Calculated properties

At the MVS level, La3Bi6SbAs2 (C2/m) shows a density of electronic states g(E) within roughly 0.4 eV on either side of the Fermi level of 0.541 states/eV per atom.

At the LDA level, ZrTi3Te8 (R-3m) (remark: doubtful) shows a density of electronic states g(E) within roughly 0.4 eV on either side of the Fermi level of 0.495 states/eV per atom.

According to PBEsol, Ti₂TaMoNb₂C₆ (C2, monoclinic) (biaxially strained by -0.5% in the (001) plane) has a density of electronic states g(E) within roughly 0.4 eV on either side of the Fermi level of 0.339 states/eV per atom, a strain energy per atom of 1.026 meV per atom and an average in-plane stress (tensile positive) of -3.192 GPa.

At the r2SCAN level, Ru2NiPtO8 (Immm) shows a density of electronic states g(E) within roughly 0.4 eV on either side of the Fermi level of 0.450 states/eV per atom, a near-EF spin polarization of 13.53 % and a largest local spin magnetic moment μ_spin of 1.513 μ_B.

At the rMS-RPBEl level, TiTaVC2 (C2) shows a density of electronic states g(E) within roughly 0.4 eV on either side of the Fermi level of 0.452 states/eV per atom and a mixing energy relative to TiTa₂C₂ and TiV₂C₂ in the Immm structure of 32.86 meV per atom.

According to HLE17, WNb3SSe7 (P3m1) has a density of electronic states g(E) within roughly 0.4 eV on either side of the Fermi level of 0.606 states/eV per atom.

At the MS-PBEl level, K₂AuBr₂Cl₂ (Cmmm, orthorhombic) (remark: doubtful: a missing or small moment may come from starting with too little spin, or none) shows a density of electronic states g(E) within roughly 0.4 eV on either side of the Fermi level of 0.352 states/eV per atom.

According to HSEsol, Mg₂Au₂Ga (C2/m, monoclinic) has a density of electronic states g(E) within roughly 0.4 eV on either side of the Fermi level of 0.240 states/eV per atom.

As measured, unstrained MnPd (CuAuI type, P4/mmm) has an ordered moment of 4.4 μB (for Mn, 298 K, neutron diffraction). At the LDA level, L10 MnPd (P4/mmm) (-2.25% uniaxial strain along [110]) shows a density of electronic states g(E) within roughly 0.4 eV on either side of the Fermi level of 0.656 states/eV per atom, a largest local spin magnetic moment μ_spin of 3.466 μ_B, a strain energy per atom of 4.238 meV per atom and a uniaxial normal stress (compression negative) of -4.085 GPa.

According to PBEsol, Zr₈CuAgGa₂ (P422, tetragonal) has a density of electronic states g(E) within roughly 0.4 eV on either side of the Fermi level of 1.094 states/eV per atom, a Voigt–Reuss–Hill shear modulus of 34.56 GPa, a modulus of elasticity (Hill average) of 94.33 GPa, a frequency of the highest optical mode at Γ in the computed cell of 275.9 1/cm, a mixing energy relative to Zr₄CuGa and Zr₄AgGa in the I422 structure of -0.208 meV per atom and a Poisson's ratio (Voigt–Reuss–Hill average) of 0.365.

According to LDA (VWN), Co₆ZnGaSn₄ (P6/mmm, hexagonal) has a density of electronic states g(E) within roughly 0.4 eV on either side of the Fermi level of 1.134 states/eV per atom, a near-EF spin polarization of -41.47 % and a largest local spin magnetic moment μ_spin of 0.684 μ_B.

At the LDA level, NaCl-type AlP (remark: doubtful) shows a density of electronic states g(E) within roughly 0.4 eV on either side of the Fermi level of 0.304 states/eV per atom.

According to LDA, Sr₂ZnAlIn₂ (P1, triclinic) has a density of electronic states g(E) within roughly 0.4 eV on either side of the Fermi level of 0.389 states/eV per atom.

At the HSE12s level, ordered Ba₂Zn₀.₅Cd₀.₅ (Cmmm, orthorhombic) shows a density of electronic states g(E) within roughly 0.4 eV on either side of the Fermi level of 0.932 states/eV per atom.

According to PBEsol, TaTiHfNb3Si4 (Pm) has a density of electronic states g(E) within roughly 0.4 eV on either side of the Fermi level of 0.392 states/eV per atom, a Voigt–Reuss–Hill shear modulus of 128.5 GPa, a modulus of elasticity (Hill average) of 315.4 GPa, a frequency of the highest optical mode at Γ in the computed cell of 477.0 1/cm, a mixing energy relative to TaTiNb₄Si₄ and TaTiHf₄Si₄ in the P4/m structure of -11.54 meV per atom and a Poisson's ratio (Voigt–Reuss–Hill average) of 0.228.

At the optB86b-vdW level, Y₆Ag₃AuIn₂ (I4mm, tetragonal) shows a density of electronic states g(E) within roughly 0.4 eV on either side of the Fermi level of 0.813 states/eV per atom.